Q: What does PET-OMat-S (machine-learned potential) give for tetragonal VWSn (I4/mmm)?
A: The G_VRH is 57.32 GPa, the polycrystalline Young's modulus (Hill) is 149.8 GPa, the single-crystal elastic constant C11 is 223.5 GPa, the single-crystal elastic constant C12 is 89.10 GPa, the single-crystal elastic constant C13 is 92.56 GPa and the single-crystal elastic constant C33 is 175.1 GPa.

Q: What does LDA give for a (11-20)-oriented surface of rhombohedral SrNbO3 (R-3c) (d_slab = 8.5 Å) (remark: doubtful: it includes the strain energy of another functional's geometry)?
A: The γ_surf is 1.70 J m-2.

Q: What does PBEsol give for a (10-10) slab of Ta2Co3Sn (film thickness ~13 Å, plane indexed on the ordered lattice, Fe replacing the outermost Co atoms) (remark: doubtful)?
A: The net spin moment is 0.05 Bohr magnetons per atom.

Task: estimate the LDA+U result for the neutral O vacancy in trigonal SrNiTeO6 (P312) (27 atoms per supercell).
Answer: total spin moment per cell 2 μ_B and maximum atom-resolved spin moment 0.987 μ_B

Q: What does HSE06 give for a (010)-oriented surface of monoclinic LaHS2 (P2_1/m) (d_slab = 13.2 Å)?
A: The calculated VBM–CBM gap is 3.73 eV.

Q: What does PET-OMAD-S (machine-learned potential) give for orthorhombic ScGa3Al2P6 (C222)?
A: The compression modulus is 78 GPa.

Task: estimate the PBEsol result for β-Ba2TiO4.
Answer: heat of formation -3.09 eV atom⁻¹
Measurements on it find a formation enthalpy of -3.3211 eV/atom (298 K).

Q: What does PBEsol give for a neutral In vacancy (site 1 of 2) in In3Ga2AlSb6 (P2) (24-atom cell, from the pure elements)?
A: The defect formation enthalpy ΔH_f is 2.17 eV.

Q: What does r²SCAN give for La4SbTe2S (P2/m)?
A: The average DOS within approximately ±0.4 eV of the Fermi level is 0.512 states/eV per atom.

Q: What does PBEsol give for Rh3Ni (I4/mmm)?
A: The heat of formation is 0.03 eV atom⁻¹.

Q: What does HSE06+D3 give for a two-dimensional crystal of monoclinic ZrS3 (P2_1/m) (thickness 1 layer)?
A: The cleavage energy is 0.26 J m-2.

Task: estimate the r²SCAN result for a neutral Zn vacancy (6-fold site) in CaZn2 (P63/mmc) (36-atom cell, Zn-rich).
Answer: defect formation enthalpy ΔH_f 1.60 eV